CdZnTeSe (I2$_{1}$2$_{1}$2$_{1}$, no. 24) by rev-vdW-DF2+U => calculated minimum direct band gap 0.723 eV
SiSn (R3m) by PET-OMAD-S (machine-learned potential) => formation energy 0.14 eV atom⁻¹
C40 TaSi$_{2}$ by optB86b-vdW => N(E) within ~0.2 eV of E$_{F}$ 0.339 states/eV per atom
Pb8S7Se (P2/m), +0.75% biaxial strain in the (001) plane by r2SCAN => E$_{strained}$ − E$_{unstrained}$ 0.747 meV atom⁻¹, mean biaxial stress (tension positive) 0.614 GPa
GaSc4Al2N7 (I4mm), +1.5% biaxial strain in the (110) plane by PBE => directional harmonic mean hole mass ⟨1/m$_{h}$*⟩⁻¹ 0.361 m0, E$_{strained}$ − E$_{unstrained}$ 5.523 meV atom⁻¹, mean biaxial stress (tension positive) 5.566 GPa
Zn6Sb3As (R-3m) by r2SCAN (remark: doubtful) => N(E) within ~0.2 eV of E$_{F}$ 0.268 states/eV per atom
Ni₂NdSi₂ (I4/mmm, No. 139) by PBEsol => net spin moment 0.68 μB per atom
MgLaLuO$_{4}$ (I4mm, no. 107), at 4.5 GPa by PBEsol => average volume per atom 12.1 A^3/atom
InGaAl₆N₈ (#6), uniaxial strain ε = +2.4% along [010] by PBEsol => lattice parameter a 5.456 Å, lattice parameter b 3.241 Å, cell parameter along the c axis 10.20 Å, volumetric mass density 4.220 g/cm3, mean nearest-neighbor separation 1.911 Å, shortest N–neighbor distance in the first coordination shell 1.840 Å
Cr$_{2}$Nb$_{2}$C$_{3}$Si (P3m1, no. 156) by PET-OMat-S (machine-learned potential) (remark: without LO-TO splitting) => top zone-centre optical mode 656 cm⁻¹
Re2N3F3 (C2), -0.75% uniaxial strain along [001] by rev-vdW-DF2 (remark: doubtful) => N(E) within ~0.2 eV of E$_{F}$ 0.123 states/eV per atom
LuTiO$_{3}$Cl (C2/m, no. 12), -0.8% biaxial strain in the (010) plane by PBE => average volume per atom 14.5 A^3/atom
Y$_{3}$Sc$_{5}$N$_{8}$ (Cmm2, no. 35) by LDA => lattice parameter a 6.475 Å, lattice parameter b 9.200 Å, cell parameter along the c axis 6.497 Å, volumetric mass density 5.179 g/cm3, mean nearest-neighbor separation 2.247 Å
W$_{3}$MoGeSi$_{7}$ (Pm, no. 6), -2% biaxial strain in the (010) plane by r2SCAN => maximum first-shell bond length around germanium 2.644 Å, out-of-plane strain ε$_{⊥}$ for the (010) orientation 0.700 %
YSi$_{2}$VO$_{8}$ (I$\bar{4}$m2, no. 119) by LDA => m$_{e}$* 2.67 m0
SrBaHfSnO$_{6}$ (P4/mmm, no. 123) by LDA => calculated band gap E$_{g}$ 1.83 eV
LiC (Immm, no. 71), -1.2% biaxial strain in the (001) plane by HSE06@PBE => calculated minimum direct band gap 4.430 eV
Ta2Nb2C3 (I4/mmm) by PET-OMat-S (machine-learned potential) => arithmetic mean of the Voigt and Reuss shear moduli 144.4 GPa, isotropic Young's modulus in the Voigt–Reuss–Hill (VRH) scheme 366.9 GPa, elastic constant C$_{11}$ 542.3 GPa, elastic constant C$_{12}$ 129.8 GPa, elastic constant C$_{13}$ 142.5 GPa, elastic constant C$_{33}$ 480.9 GPa
NiO8Cl2, sheet, -0.5% biaxial strain in its plane by RPBE+U => largest single-site spin moment (m$_{max}$) 1.839 Bohr magnetons
Mo$_{7}$CrN$_{8}$ (Cm, no. 8) by PBE => shortest Cr–neighbor distance in the first coordination shell 2.044 Å, maximum first-shell bond length around chromium 2.218 Å
In4S3Se3 (R32), -3.6% biaxial strain in the (10-10) plane, other dimensions held by r2SCANh (remark: doubtful: the step to a band edge, which was taken from another method's bands, may not hold here) => calculated minimum direct band gap 0.957 eV
SnGe2N4 (Imma) by PBE0@PBE => calculated band gap E$_{g}$ 2.24 eV
WMoS4, sheet, +3% uniaxial strain in its plane, at right angles to a shortest lattice vector, other dimensions held by GFN1-xTB (tight binding) (remark: without LO-TO splitting) => top zone-centre optical mode 424 cm⁻¹
Ga$_{3}$Sb$_{2}$N, 2D sheet by PBE => work function 4.58 eV
MoSeTe (P$\bar{6}$m2, no. 187) by rev-vdW-DF2 => lattice parameter a 3.417 Å, cell parameter along the c axis 27.07 Å, volumetric mass density 7.341 g/cm3, mean nearest-neighbor separation 2.625 Å, shortest Te–neighbor distance in the first coordination shell 2.712 Å, maximum first-shell bond length around tellurium 2.719 Å
ordered GaP$_{0.5}$Sb$_{0.5}$ (P$\bar{4}$m2, no. 115), +1% biaxial strain in the (001) plane by PET-MAD-S 1.6 (machine-learned potential) => E$_{strained}$ − E$_{unstrained}$ 1.500 meV atom⁻¹, mean biaxial stress (tension positive) 0.976 GPa
MgGeSn$_{2}$N$_{4}$ (I$\bar{4}$, no. 82) by PET-MAD-S 1.6 (machine-learned potential) => formation energy -0.07 eV atom⁻¹
Cr$_{2}$OSCl$_{2}$ (Pmm2, no. 25), on the lattice of Cr2OSBr2 by r2SCAN+rVV10 => mean nearest-neighbor separation 2.247 Å, mean bond length between the Cl site and its 2 nearest neighbours 2.367 Å
ordered Ga$_{0.75}$Al$_{0.25}$N (Pmc2$_{1}$, no. 26), +3% uniaxial strain along [100], other dimensions held by GFN1-xTB (tight binding) => E$_{strained}$ − E$_{unstrained}$ 6.033 meV atom⁻¹, σ$_{uniaxial}$ (tensile > 0) 4.858 GPa
trigonal Cs3Sb2Br9 (P-3m1), +2% uniaxial strain along [1-100] by r2SCAN => minimum optical phonon frequency ω$_{min}$ at the Γ point (imaginary modes negative) 16.63 cm⁻¹
Lu2GaAlO6 (C2/m) by MACE-MPA-0 (machine-learned potential) => arithmetic mean of the Voigt and Reuss shear moduli 83.23 GPa, isotropic Young's modulus in the Voigt–Reuss–Hill (VRH) scheme 215.9 GPa
ordered Si$_{0.1}$Ge$_{0.9}$ (R3m, no. 160) by GFN1-xTB (tight binding) => elastic constant C$_{44}$ 31.33 GPa, Poisson's ratio (Voigt–Reuss–Hill average) 0.290, Vickers hardness (empirical model) 5.149 GPa, longitudinal sound speed in the polycrystalline material 4.957 km/s, transverse wave speed c$_{T}$ in a polycrystalline solid 2.695 km/s, θ$_{D}$ from the mean sound velocity 309.8 K